| formula | space group | method | K0 [GPa] |
|---|---|---|---|
| Al3CuY2 | Cm | DFT (r2SCAN) | 82 |
| ordered GeSe0.5S0.5 | P21/m | r2SCAN+rVV10 | 30 |
| CoScSi | Pnma | DFT (r2SCAN) | 127 |
| Sb3Te2 | R-3m | r2SCAN+rVV10 | 44 |
| AgFeO7V2 | P-1 | DFT (r2SCAN) | 90 |
| MnSe4Tb2 | Fd-3m | DFT (r2SCAN) | 58 |
| AgCdCuGeSe4 | I-4 | DFT (r2SCAN) | 58 |
| InBi | F-43m | r2SCAN+rVV10 | 38 |